DFT results

According to sX-LDA, H4SnNCl3 (R3) has a V/N of 18.2 Å3/atom.

At the optPBE-vdW level, CdZn4S4Se (Imm2) shows an electron effective mass m* of 0.14 m_0.

At the MACE-MPA-0 (machine-learned potential) level, Sr2TiNbO6 (I4/m) shows a formation enthalpy of -3.12 eV per atom.

At the r2SCAN level, zinc-blende CdS (F-43m) shows a calculated bandgap of 1.53 eV. Measurements on it find a band gap of 2.42 eV (sphalerite, 298 K).

According to PBEsol, Sr3CaPb2Sn2O12 (P1) has a frequency of the highest optical mode at Γ in the computed cell of 639.1 cm⁻¹ and a mixing enthalpy with respect to P21/c Sr2PbSnO6 and P21/c Ca2PbSnO6 of 5.256 meV per atom.

According to HSE06, Hf4GaPC2 (P-6m2) has a V/N of 15.7 Å3/atom.

At the r2SCAN level, Ba2CaF6 (Immm) (remark: doubtful) shows a harmonic average of the effective mass of holes over crystal directions of 4.540 m_0.

At the HSE06 level, Nb2Mo3 (C2/m) shows a calculated bandgap of 0.00 eV.

At the PBEsol level, Zr2Fe2Sn (Cmmm) shows a bulk modulus of 130 GPa.

According to rigid-ion Morse (force field), Mg6ZrO8 (Fm-3m) has a polycrystalline longitudinal sound velocity of 7.804 km/s, a polycrystalline transverse sound velocity of 4.422 km/s and a Debye characteristic temperature from elastic data of 661.0 K.

At the PBEsol level, RhCuAl2 (P4/mmm) shows a polycrystalline transverse sound velocity of 2.972 km/s and a Debye characteristic temperature from elastic data of 421.9 K.

At the r2SCAN level, MnAu5 (P-62m) (at 9 GPa) shows a lattice constant a of 4.912 Å, a unit-cell edge length c of 4.686 Å, a density of 17.63 g/cm³, an average nearest-neighbor distance of 2.809 Å, a shortest Mn–X distance (X in the first shell) of 2.836 Å and a longest Mn bond length in the first coordination shell of 2.841 Å.

At the PBEsol level, Ir3Ga2Al (P4/mmm) (+1.5% biaxial strain in the (001) plane) shows a strain energy Es of 6.929 meV per atom and a mean in-plane normal stress in the tension-positive convention of 4.992 GPa.

According to PBEsol+DMFT, Nb2B3 (Imm2) has a calculated bandgap of 0.00 eV.

At the PBEsol level, LaBi2O4Cl (P4/mmm) shows a lowest optical-branch frequency at the BZ center (negative for an imaginary mode) of 51.09 cm⁻¹.

According to r2SCAN, SrHfPd2 (P4/mmm) has a formation enthalpy of -0.63 eV per atom.

At the PBEsol level, ordered GaP0.6As0.4 (Imm2) shows a harmonic average of the effective mass of holes over crystal directions of 0.169 m_0, a polycrystalline shear modulus in the Voigt-Reuss-Hill approximation of 48.97 GPa, a VRH-averaged elastic modulus E of 121.6 GPa, a VRH Poisson's ratio of 0.241 and an estimated Vickers hardness (empirical correlation) of 7.394 GPa.

According to PBEsol, Na2LaBiSeS3 (Pm) has an orientationally averaged electronic relative permittivity εr,∞ of 6.926 and a direction-averaged n(0) of 2.632.

According to PBEsol, ZnMnF6 (R-3) (remark: without LO-TO splitting) has a top zone-centre optical mode of 622 cm⁻¹.

According to PET-OMat-S (machine-learned potential), Cs2TiF4Cl2 (C2/m) (at 3 GPa) has a lowest optical-branch frequency at the BZ center (negative for an imaginary mode) of 45.38 cm⁻¹.

According to HSE06, TiMo3Se2Te6 (P3m1) (+2% uniaxial strain along [1-100], other dimensions held) has a density of states within about 0.4 eV of the Fermi energy of 0.123 states/eV per atom.

At the PET-OMAD-S (machine-learned potential) level, Ga2SbS (C2/m) shows a frequency of the highest optical mode at Γ in the computed cell of 182.7 cm⁻¹.

At the rVV10 level, Mo4S3Se2Te3 (P3m1) shows a V/N of 22.1 Å3/atom.

According to HSE12, TiMoCN (P-3m1) has a calculated bandgap of 0.00 eV.

According to WC, ordered W0.375Mo0.625 (Fmmm) has a density of states within about 0.2 eV of the Fermi energy of 0.580 states/eV per atom.

At the PBEsol level, V5In (Cmmm) shows a density of states within about 0.4 eV of the Fermi energy of 0.944 states/eV per atom.

According to SevenNet-l3i5 (machine-learned potential), RbIrSe2 (R3m) has a lowest optical-branch frequency at the BZ center (negative for an imaginary mode) of 60.53 cm⁻¹.

According to MS2, SrMg2ZnGa (I4mm) has a density of states within about 0.2 eV of the Fermi energy of 0.638 states/eV per atom.

At the r2SCAN level, Ni3In (P63/mmc) (+4.5% biaxial strain in the (11-20) plane) shows a lattice constant a of 5.425 Å, a unit-cell edge length c of 4.373 Å, a density of 9.034 g/cm³, an average nearest-neighbor distance of 2.494 Å, a shortest Ni–X distance (X in the first shell) of 2.469 Å and a longest Ni bond length in the first coordination shell of 2.959 Å. In experiments on unstrained Ni3In (Ni3Sn type, P63/mmc), a = 5.32 Å.

According to PBEsol, fluorite-type PtGa2 (-1% uniaxial strain along [001]) (remark: without LO-TO splitting) has a top zone-centre optical mode of 174 cm⁻¹.

At the PBEsol level, Ca3Ga6BiSb2 (C2/m) shows a V/N of 22.6 Å3/atom.

At the vdW-DF-C09 level, HfW2Si6 (C222) (remark: doubtful: the average over energy may be far from the value at the Fermi level itself, and can even change the other way) shows a density of states within about 0.2 eV of the Fermi energy of 0.266 states/eV per atom.